Computed values

SiBr2 adsorbed on Si-terminated t-WSi2(112) | RPBE//rev-vdW-DF2 (remark: the same calculation in rev-vdW-DF2 missed its lab check on binding energies) | harmonic free energy of adsorption at 10 Pa (200 °C) -0.11 eV | harmonic free energy of adsorption at 10 Pa (300 °C) 0.16 eV | harmonic free energy of adsorption at 10 Pa (400 °C) 0.42 eV
AlH2I adsorbed on Cu(111) | RPBE//rev-vdW-DF2 (remark: the same calculation in rev-vdW-DF2 missed its lab check on binding energies) | harmonic free energy of adsorption at 10 Pa (200 °C) 0.24 eV | harmonic free energy of adsorption at 10 Pa (300 °C) 0.49 eV | harmonic free energy of adsorption at 10 Pa (400 °C) 0.74 eV
HCN adsorbed on Si-terminated Mo5Si3(110) | RPBE//rev-vdW-DF2 (remark: the same calculation in rev-vdW-DF2 missed its lab check on binding energies) | harmonic free energy of adsorption at 10 Pa (200 °C) 0.37 eV | harmonic free energy of adsorption at 10 Pa (300 °C) 0.63 eV | harmonic free energy of adsorption at 10 Pa (400 °C) 0.88 eV
CH2CCHCCH on the Al-terminated (100) surface of RuAl | rev-vdW-DF2 (remark: this method missed its lab check on binding energies) | harmonic free energy of adsorption at 10 Pa (200 °C) -1.53 eV | harmonic free energy of adsorption at 10 Pa (300 °C) -1.20 eV | harmonic free energy of adsorption at 10 Pa (400 °C) -0.88 eV
SiF3CH3 adsorbate on the Ni/Si-terminated NiSi(111) facet | rev-vdW-DF2 (remark: this method missed its lab check on binding energies) | harmonic free energy of adsorption at 10 Pa (200 °C) 0.82 eV | harmonic free energy of adsorption at 10 Pa (300 °C) 1.04 eV | harmonic free energy of adsorption at 10 Pa (400 °C) 1.26 eV
SiF2I2 adsorbate on Ni-terminated δ-Ni2Si(100) (lattice axes b < a < c) | rev-vdW-DF2 (remark: this method missed its lab check on binding energies) | harmonic free energy of adsorption at 10 Pa (200 °C) -0.10 eV | harmonic free energy of adsorption at 10 Pa (300 °C) 0.17 eV | harmonic free energy of adsorption at 10 Pa (400 °C) 0.43 eV
Al(CH2CHCH2)I2 adsorbed on Al/Ir-terminated IrAl(110) | optB88-vdW//rev-vdW-DF2 (remark: the same calculation in rev-vdW-DF2 missed its lab check on binding energies) | harmonic free energy of adsorption at 10 Pa (200 °C) -2.00 eV | harmonic free energy of adsorption at 10 Pa (300 °C) -1.68 eV | harmonic free energy of adsorption at 10 Pa (400 °C) -1.37 eV
Al(CH3)Cl2 adsorbed on Ni(111) | RPBE//rev-vdW-DF2 (remark: the same calculation in rev-vdW-DF2 missed its lab check on binding energies; a bond is so stretched that an adsorbate may be little more than its pieces; some starts fell apart, so it may be short-lived) | harmonic free energy of adsorption at 10 Pa (200 °C) 0.76 eV | harmonic free energy of adsorption at 10 Pa (300 °C) 1.01 eV | harmonic free energy of adsorption at 10 Pa (400 °C) 1.27 eV
CH2CCH2 on the Si-terminated (111) surface of NiSi2 | r²SCAN+rVV10//rev-vdW-DF2 (remark: the same calculation in rev-vdW-DF2 missed its lab check on binding energies) | harmonic free energy of adsorption at 10 Pa (200 °C) -0.92 eV | harmonic free energy of adsorption at 10 Pa (300 °C) -0.63 eV | harmonic free energy of adsorption at 10 Pa (400 °C) -0.35 eV
CH3I adsorption on Ru/Si-terminated CsCl-type RuSi(110) | rev-vdW-DF2 (remark: this method missed its lab check on binding energies) | harmonic free energy of adsorption at 10 Pa (200 °C) 0.30 eV | harmonic free energy of adsorption at 10 Pa (300 °C) 0.53 eV | harmonic free energy of adsorption at 10 Pa (400 °C) 0.75 eV
Al(EtCp)I2 adsorbed on Al/Co-terminated CoAl(110) | r²SCAN+rVV10//rev-vdW-DF2 (remark: the same calculation in rev-vdW-DF2 missed its lab check on binding energies; a bond is so stretched that an adsorbate may be little more than its pieces; some starts fell apart, so it may be short-lived; the slab's lower magnetic state isn't used) | harmonic free energy of adsorption at 10 Pa (200 °C) -3.11 eV | harmonic free energy of adsorption at 10 Pa (300 °C) -2.79 eV | harmonic free energy of adsorption at 10 Pa (400 °C) -2.47 eV
adsorbed AlCl on Rh(211) | r²SCAN+rVV10//rev-vdW-DF2 (remark: the same calculation in rev-vdW-DF2 missed its lab check on binding energies; the slab's lower magnetic state isn't used) | harmonic free energy of adsorption at 10 Pa (200 °C) -3.51 eV | harmonic free energy of adsorption at 10 Pa (300 °C) -3.28 eV | harmonic free energy of adsorption at 10 Pa (400 °C) -3.05 eV
Ti(CH3)Cl3/C49-TiSi2(021) (Si-terminated, a < c < b) | rev-vdW-DF2 (remark: this method missed its lab check on binding energies) | harmonic free energy of adsorption at 10 Pa (200 °C) 0.78 eV | harmonic free energy of adsorption at 10 Pa (300 °C) 1.01 eV | harmonic free energy of adsorption at 10 Pa (400 °C) 1.25 eV
adsorbed CH3C(CH2)CH3 on the Mo–Si-terminated t-MoSi2(110) surface (t = tetragonal) | r²SCAN+rVV10//rev-vdW-DF2 (remark: the same calculation in rev-vdW-DF2 missed its lab check on binding energies) | harmonic free energy of adsorption at 10 Pa (200 °C) 0.08 eV | harmonic free energy of adsorption at 10 Pa (300 °C) 0.38 eV | harmonic free energy of adsorption at 10 Pa (400 °C) 0.67 eV
CH3Br adsorbed on Si-terminated TiSi(210) (axes b < c < a) | r²SCAN+rVV10//rev-vdW-DF2 (remark: the same calculation in rev-vdW-DF2 missed its lab check on binding energies) | harmonic free energy of adsorption at 10 Pa (200 °C) 0.28 eV | harmonic free energy of adsorption at 10 Pa (300 °C) 0.50 eV | harmonic free energy of adsorption at 10 Pa (400 °C) 0.72 eV
HfBr3 adsorbed on the Si-terminated HfSi(210) surface (b < c < a) | RPBE//rev-vdW-DF2 (remark: the same calculation in rev-vdW-DF2 missed its lab check on binding energies) | harmonic free energy of adsorption at 10 Pa (200 °C) -1.12 eV | harmonic free energy of adsorption at 10 Pa (300 °C) -0.84 eV | harmonic free energy of adsorption at 10 Pa (400 °C) -0.56 eV
CH3F on the Al-terminated (110) surface of Al3Ti | rev-vdW-DF2 (remark: this method missed its lab check on binding energies) | harmonic free energy of adsorption at 10 Pa (200 °C) 0.77 eV | harmonic free energy of adsorption at 10 Pa (300 °C) 0.97 eV | harmonic free energy of adsorption at 10 Pa (400 °C) 1.16 eV
SiH3Br adsorbed on Si-terminated ZrSi2(021) (axes c < a < b) | r²SCAN+rVV10//rev-vdW-DF2 (remark: the same calculation in rev-vdW-DF2 missed its lab check on binding energies) | harmonic free energy of adsorption at 10 Pa (200 °C) 0.66 eV | harmonic free energy of adsorption at 10 Pa (300 °C) 0.90 eV | harmonic free energy of adsorption at 10 Pa (400 °C) 1.13 eV
AlCp adsorbed on Al/Rh-terminated RhAl(110) | optB88-vdW//rev-vdW-DF2 (remark: the same calculation in rev-vdW-DF2 missed its lab check on binding energies) | harmonic free energy of adsorption at 10 Pa (200 °C) -1.79 eV | harmonic free energy of adsorption at 10 Pa (300 °C) -1.55 eV | harmonic free energy of adsorption at 10 Pa (400 °C) -1.31 eV
MoO2F2 adsorbed on Mo(111) | rev-vdW-DF2 (remark: this method missed its lab check on binding energies) | harmonic free energy of adsorption at 10 Pa (200 °C) -4.05 eV | harmonic free energy of adsorption at 10 Pa (300 °C) -3.76 eV | harmonic free energy of adsorption at 10 Pa (400 °C) -3.47 eV
AlH3 adsorbed on Al-terminated Al3Ta(110) | optB88-vdW//rev-vdW-DF2 (remark: the same calculation in rev-vdW-DF2 missed its lab check on binding energies) | harmonic free energy of adsorption at 10 Pa (200 °C) -0.82 eV | harmonic free energy of adsorption at 10 Pa (300 °C) -0.57 eV | harmonic free energy of adsorption at 10 Pa (400 °C) -0.33 eV
H2O adsorbed on Al-terminated γ-TiAl(110) | RPBE//rev-vdW-DF2 (remark: the same calculation in rev-vdW-DF2 missed its lab check on binding energies) | harmonic free energy of adsorption at 10 Pa (200 °C) 0.77 eV | harmonic free energy of adsorption at 10 Pa (300 °C) 0.97 eV | harmonic free energy of adsorption at 10 Pa (400 °C) 1.17 eV
(CH3)3CNH2 adsorbed on Ru(0001) | r²SCAN+rVV10//rev-vdW-DF2 (remark: the same calculation in rev-vdW-DF2 missed its lab check on binding energies) | harmonic free energy of adsorption at 10 Pa (200 °C) -0.36 eV | harmonic free energy of adsorption at 10 Pa (300 °C) -0.10 eV | harmonic free energy of adsorption at 10 Pa (400 °C) 0.16 eV
adsorbed NH3 on Co(0001) | rev-vdW-DF2 (remark: this method missed its lab check on binding energies) | harmonic free energy of adsorption at 10 Pa (200 °C) 0.23 eV | harmonic free energy of adsorption at 10 Pa (300 °C) 0.45 eV | harmonic free energy of adsorption at 10 Pa (400 °C) 0.67 eV
C2H2 adsorbed on Si-terminated NbSi2(10-12) | RPBE//rev-vdW-DF2 (remark: the same calculation in rev-vdW-DF2 missed its lab check on binding energies) | harmonic free energy of adsorption at 10 Pa (200 °C) -0.79 eV | harmonic free energy of adsorption at 10 Pa (300 °C) -0.53 eV | harmonic free energy of adsorption at 10 Pa (400 °C) -0.27 eV
CH3 adsorbed on Co/Si-terminated CoSi(100) | RPBE//rev-vdW-DF2 (remark: the same calculation in rev-vdW-DF2 missed its lab check on binding energies) | harmonic free energy of adsorption at 10 Pa (200 °C) -0.51 eV | harmonic free energy of adsorption at 10 Pa (300 °C) -0.27 eV | harmonic free energy of adsorption at 10 Pa (400 °C) -0.02 eV
adsorbed CH2C(OH)CHCO on Pt(111) | r²SCAN+rVV10//rev-vdW-DF2 (remark: the same calculation in rev-vdW-DF2 missed its lab check on binding energies) | harmonic free energy of adsorption at 10 Pa (200 °C) -1.86 eV | harmonic free energy of adsorption at 10 Pa (300 °C) -1.54 eV | harmonic free energy of adsorption at 10 Pa (400 °C) -1.23 eV
HCN adsorbed at the Si-terminated (011) face of MnP-structured RhSi, with axes b < a < c | rev-vdW-DF2 (remark: this method missed its lab check on binding energies) | harmonic free energy of adsorption at 10 Pa (200 °C) 0.18 eV | harmonic free energy of adsorption at 10 Pa (300 °C) 0.43 eV | harmonic free energy of adsorption at 10 Pa (400 °C) 0.68 eV
Ir(acac)3 adsorbed on the Ir(111) surface, acac: acetylacetonate | rev-vdW-DF2 (remark: this method missed its lab check on binding energies) | harmonic free energy of adsorption at 10 Pa (200 °C) -0.45 eV | harmonic free energy of adsorption at 10 Pa (300 °C) -0.06 eV | harmonic free energy of adsorption at 10 Pa (400 °C) 0.32 eV
CH3I on N-terminated ε-TaN(10-11) | rev-vdW-DF2 (remark: this method missed its lab check on binding energies) | harmonic free energy of adsorption at 10 Pa (200 °C) -0.36 eV | harmonic free energy of adsorption at 10 Pa (300 °C) -0.14 eV | harmonic free energy of adsorption at 10 Pa (400 °C) 0.08 eV
atomic I adsorbed on Si/Ti-terminated Ti5Si3(0001) | optB88-vdW//rev-vdW-DF2 (remark: the same calculation in rev-vdW-DF2 missed its lab check on binding energies; the program warned about an electronic state) | harmonic free energy of adsorption at 10 Pa (200 °C) -3.02 eV | harmonic free energy of adsorption at 10 Pa (300 °C) -2.81 eV | harmonic free energy of adsorption at 10 Pa (400 °C) -2.61 eV
Al(CH3CH(CH2)CH3)3 adsorbed on Al-terminated θ-CuAl2(001) | r²SCAN+rVV10//rev-vdW-DF2 (remark: the same calculation in rev-vdW-DF2 missed its lab check on binding energies; some starts fell apart, so it may be short-lived) | harmonic free energy of adsorption at 10 Pa (200 °C) 0.07 eV | harmonic free energy of adsorption at 10 Pa (300 °C) 0.36 eV | harmonic free energy of adsorption at 10 Pa (400 °C) 0.66 eV